1. MnNi2Ta (No. 139): GGA-PBEsol volume 12.2 Å³ per atom
2. C6H2Cl2Te4 (No. 14): HSE06+D3(BJ) (remark: doubtful) computed smallest direct gap 0.813 eV
3. BMg3N3 (No. 123), +1% [001] uniaxial strain: HSE computed band gap 1.43 eV
4. Al7Co2Ni3Pt2 (No. 123), (001) in-plane biaxial strain of -2%: GGA-PBEsol volume 12.2 Å³ per atom